First-principles data

- orthorhombic AgZn₃ (space group Pmm2, no. 25): r2SCAN, from the Fermi surface mean intraband plasma frequency 8.71 eV
- rhombohedral Cu₉Zn₅ (space group R3̄m, no. 166): r2SCAN, from the Fermi surface mean intraband plasma frequency 8.22 eV
- WTe2I (space group Pmmn): r2SCAN+rVV10, from the Fermi surface mean intraband plasma frequency 3.76 eV
- tetragonal F₆Hg₂Sb (space group I4/mmm, no. 139): r2SCAN+rVV10, from the Fermi surface mean intraband plasma frequency 1.38 eV
- rhombohedral AlOs₄Si₃ (space group R3, no. 146): r2SCAN, from the Fermi surface mean intraband plasma frequency 2.55 eV
- rhombohedral Al₃Ga₃Zn₅ (space group R3m, no. 160): r2SCAN, from the Fermi surface mean intraband plasma frequency 8.42 eV
- YGe2Si (space group Cmcm): r2SCAN+rVV10, from the Fermi surface mean intraband plasma frequency 5.23 eV
- LiAuGa2 (space group Fm-3m): r2SCAN, from the Fermi surface mean intraband plasma frequency 7.34 eV
- cubic Lu₃N₄Zr (space group Pm3̄m, no. 221): r2SCAN, from the Fermi surface mean intraband plasma frequency 4.83 eV
- tetragonal CaN₂ (space group I4/mmm, no. 139): r2SCAN, from the Fermi surface mean intraband plasma frequency 1.04 eV
- hexagonal PPd (space group P6₃/mmc, no. 194): r2SCAN, from the Fermi surface mean intraband plasma frequency 6.35 eV
- rhombohedral SbSn₂ (space group R3̄m, no. 166): r2SCAN+rVV10, from the Fermi surface mean intraband plasma frequency 1.37 eV